DFT results

Rb<sub>3</sub>Sc<sub>2</sub>CrS<sub>6</sub> in C2/m / r2SCAN shifted to the HSE06 gap / refractive index at 589 nm (perpendicular to the ab plane) 2.34 / refractive index at 589 nm (along b) 2.58 / refractive index at 589 nm (along a) 2.59